Computed values

Formula  Symmetry  Case  Theory  Remark  Calculated smallest direct gap [eV]
Ba2GeO4 (barium orthogermanate)  I4/mmm  using the Ba2SnO4 cell parameters  WC  -  2.343
Cd2Zr3O8  C2/m  -2.4% strain applied along the [001] axis  HISS+SOC  -  5.959
HgBeC4N4S4  I-4  -  DFT (PBEsol)  -  2.977
Cu2HgGeSTe2Se  Cm  on the lattice of Cu2HgSiSTe2Se  HSE06 hybrid DFT  doubtful  0.556
ordered BaZr0.5Ti0.5O3  Fm-3m  -  HSE06 hybrid DFT  -  3.904
FrCsAg2Te2  P-3m1  -  r2SCAN meta-GGA  -  0.870
Sc6TeS12  R-3  -  HSE03  -  0.413
Al2Se2Te  I41md  -1.5% strain applied along the [100] axis  WC  -  2.485